- K5PdAgO2 (P4/mmm), +2% uniaxial strain along [001]: HSE06 computed smallest direct gap 1.025 eV, energy relative to the unstrained cell 1.833 meV/atom, uniaxial stress, positive in tension 1.014 GPa
- scandium tin sulfide (Sc6Sn2S) (P-3m1): HSE06 (remark: doubtful: the average over energy may be far from the value at the Fermi level itself, and can even change the other way) density of states within about 0.2 eV of the Fermi level 0.572 states/eV per atom